DFT results

According to HSE06, Cd3Zn2STe4 in Cm (-2.4% biaxial strain in the (010) plane) has a lowest optical phonon at the zone centre (negative if imaginary) of 33.33 cm⁻¹.